Computed values

formula; theory; r(C···H) of the scissile bond in the transition structure [angstrom]; hydrogen-oxygen distance in the activated complex (bond being formed) [angstrom]; absolute value of the transition-state imaginary frequency, frozen slab [cm^-1]; net atomic Bader charges summed over the adsorbate in the transition state [e]; zero-point energy contribution to the forward activation barrier [eV]
the reaction CH3C(O)NCH2* + O* → CH3C(O)NCH* + OH* on Ru(10-15); rev-vdW-DF2; 1.49; 1.18; 1427; -1.33; -0.15